DFT results

CoNbAs in Pnma; DFT-PBE; atomic volume: 14.2 Å³/atom
W₂TaN₃ in Cm; DFT (r2SCAN); atomic volume: 10.4 Å³/atom
WSiC2 in P63mc, -3% uniaxial strain along [0001]; LAK; electronic DOS in a window of about ±0.2 eV centered on the Fermi energy: 0.426 states/eV per atom
Au₄N₃Cl₃ in C2; PET-MAD-S 1.6 (machine-learned potential); atomic volume: 18.0 Å³/atom
SnTaS₂Se₂, atomically thin sheet; DFT-PBE; electronic DOS in a window of about ±0.2 eV centered on the Fermi energy: 0.419 states/eV per atom
HfTiMo2CN3 in P3m1, +3.6% uniaxial strain along [1-100]; DFT-PBE; electronic DOS in a window of about ±0.2 eV centered on the Fermi energy: 0.655 states/eV per atom; strain energy Es: 13.52 meV/atom; uniaxial tensile stress (negative in compression): 12.12 GPa
AlGa₃AsP₂Sb in Pm; GFN1-xTB (tight binding); atomic volume: 23.7 Å³/atom
tungsten(IV) sulfide in P6₃/mmc, -1% [112̄0] uniaxial strain; PET-OMAD-S+D3(BJ) (machine-learned potential); strain energy Es: 1.305 meV/atom; uniaxial tensile stress (negative in compression): -2.528 GPa
cubic strontium tin oxide; DFT-PBEsol; bulk modulus: 156 GPa
NiAs-type AlP in P63/mmc, +1% biaxial strain in the (0001) plane; DFT-PBEsol; lattice parameter a: 3.606 angstrom; cell parameter along the c axis: 5.721 angstrom; density: 2.988 g/cm^3; avg. NN distance rNN: 2.526 angstrom; minimum first-shell distance around P: 2.526 angstrom; distance from phosphorus to the furthest atom in its first coordination sphere: 2.526 angstrom [expt.: unstrained AlP (cubic, F-43m): density 2.4 g/cm³ (300 K)]
Ag2I3 in R-3c; DFT-PBE (remark: without LO-TO splitting); maximum zone-center phonon frequency (no LO-TO splitting): 113 cm-1
NiTi₃Si₄ in Pmc2₁, under biaxial strain of +0.5% in the (001) plane; DFT-PBE; lattice parameter a: 3.665 angstrom; lattice constant b: 9.664 angstrom; cell parameter along the c axis: 6.516 angstrom; density: 4.527 g/cm^3; avg. NN distance rNN: 2.445 angstrom; minimum first-shell distance around Si: 2.387 angstrom
CuScOS in Pmm2; DFT (r2SCAN); atomic volume: 14.8 Å³/atom
Sn₅MgO₆ in Cm, under an applied pressure of 10 GPa; PBE+D3(BJ); atomic volume: 14.6 Å³/atom
V2WNb in Fm-3m; DFT-PBEsol (remark: without LO-TO splitting); maximum zone-center phonon frequency (no LO-TO splitting): 272 cm-1
In₂SeS in P6̄m2, +1.5% biaxial strain in (0001), no Poisson relaxation; PBE0@PBE; calculated min. direct gap: 1.609 eV